compound  space group  method  onset of direct absorption at 10 per μm [eV]  direct absorption at 589 nm [per μm]  efficiency of an ideal solar cell 0.5 μm thick by direct absorption [%]
CsTlF3 (cesium thallium fluoride)  No. 225  r2SCAN shifted to the HSE06 gap  3.90  0.00  0.1
Cs2KCeCl6 (cesium potassium cerium chloride)  No. 225  r2SCAN+U shifted to the HSE06 gap  8.03  0.00  0.0